First-principles data

Crystal	System	Method	Remark	Result
Hf(OMe)4 adsorbed on amorphous SiO2 with 4.1 Si-CH3 per nm²	not dissociated, surface concentration 0.69E14 cm-2	rev-vdW-DF2//r2SCAN+rVV10	not checked against measurements; one small patch, and a learned potential made the glass; counts from the monomer, though the vapour can be largely dimers	electronic adsorption energy ΔE_ads, exothermic negative -0.68 eV
Cu(111) with adsorbed SiH4	-	optB88-vdW//rev-vdW-DF2	the same calculation in rev-vdW-DF2 missed its lab check	adsorbate binding energy (negative = attractive) -0.17 eV
SiBrCl3* on Si-terminated Mo5Si3(110)	-	optB88-vdW//rev-vdW-DF2	the same calculation in rev-vdW-DF2 missed its lab check	adsorbate binding energy (negative = attractive) -0.55 eV; formation energy relative to HCl(g), SiH4(g), HBr(g) and H2(g) -3.76 eV
Al(NMe2)3 adsorbed on hydroxylated monoclinic ZrO2(-111), with 4.5 bridging OH per nm²	not dissociated, surface concentration 0.75E14 cm-2	rev-vdW-DF2//r2SCAN+rVV10	not checked against measurements; counts from the monomer, though the vapour can be largely dimers; a bond of the surface opens	electronic adsorption energy ΔE_ads, exothermic negative -2.91 eV
RuOF adsorbed on O-precovered Ru(0001) with 7.9 O atoms per nm²	surface cell area 1.02 nm²	rev-vdW-DF2	this method missed its lab check on clean surfaces	adsorbate binding energy (negative = attractive) -3.78 eV; shift in adsorption energy vs. the clean surface (positive if weaker) 1.19 eV
Se(SiMe3)2 adsorbed on hydroxylated α-Al2O3(0001), with 15.3 bridging OH per nm²	not dissociated, surface concentration 0.73E14 cm-2	HSE06-D3//r2SCAN+rVV10	not checked against measurements	electronic adsorption energy ΔE_ads, exothermic negative -1.10 eV
Mo(111) with adsorbed MoOF	-	optB88-vdW//rev-vdW-DF2	the same calculation in rev-vdW-DF2 missed its lab check	adsorbate binding energy (negative = attractive) -6.46 eV; formation energy (reference phases: Mo(s), HF(g), H2O(g), H2(g)) -3.22 eV
H2S adsorbed on bare Si(100), with buckled dimers (p(2×2))	coverage 0.85 per nm², intact	CCSD(T)-corrected RPA+rSE//r2SCAN+rVV10	this method missed its lab check; at best metastable, as a reacted form is lower in r2SCAN+rVV10	electronic adsorption energy ΔE_ads, exothermic negative -0.90 eV
HfI4/RuO2(110) adsorption system with a bare substrate	not dissociated, surface concentration 0.85E14 cm-2	r2SCAN+rVV10	this method missed its lab check; the slab's magnetism is unchecked; the slab's magnetism is probably much exaggerated; at best metastable, as a reacted form is lower in r2SCAN+rVV10	electronic adsorption energy ΔE_ads, exothermic negative -4.07 eV
AlH(N(CH3)2)2 adsorbed on Al-terminated γ-TiAl(110)	-	rev-vdW-DF2	this method missed its lab check	adsorbate binding energy (negative = attractive) -2.86 eV; formation energy (reference phases: Al(s), CH4(g), NH3(g), H2(g)) 0.79 eV
SiH3(NMe2) adsorbed on bare TiN(100)	not dissociated, surface concentration 0.86E14 cm-2	RPA@PBEsol//r2SCAN+rVV10	not checked against measurements	electronic adsorption energy ΔE_ads, exothermic negative -1.47 eV
cyclo[CH(SiI3)CHCHCHCH] adsorbed on MoSi2(112), tetragonal polymorph, Si-terminated	-	RPBE//rev-vdW-DF2	the same calculation in rev-vdW-DF2 missed its lab check	adsorbate binding energy (negative = attractive) -0.56 eV; formation energy relative to HI(g), SiH4(g), CH4(g) and H2(g) 4.32 eV
O2 adsorbate on dimerized Si0.5Ge0.5(100), 2×1 reconstruction, every dimer atom carrying exactly one H	not dissociated, surface concentration 0.82E14 cm-2	RPBE-D3//r2SCAN+rVV10	not checked against measurements; one random arrangement of the alloy; at best metastable, as a reacted form is lower in r2SCAN+rVV10; a bond of the surface opens	electronic adsorption energy ΔE_ads, exothermic negative 0.01 eV
SF6 on the bare iridium (111) surface	not dissociated, surface concentration 0.98E14 cm-2	r2SCAN+rVV10	this method missed its lab check; at best metastable, as a reacted form is lower in r2SCAN+rVV10	electronic adsorption energy ΔE_ads, exothermic negative -0.31 eV
surface-bound H2O on IrSi (011) in the b < a < c axis setting, Si-terminated	-	RPBE//rev-vdW-DF2	the same calculation in rev-vdW-DF2 missed its lab check	adsorbate binding energy (negative = attractive) -0.33 eV
AlMe2Cl adsorbed on hydroxylated MgO(111), with 13.1 bridging OH per nm²	not dissociated, surface concentration 1.09E14 cm-2	HSE06-D3//r2SCAN+rVV10	not checked against measurements; counts from the monomer, though the vapour can be largely dimers	electronic adsorption energy ΔE_ads, exothermic negative -2.28 eV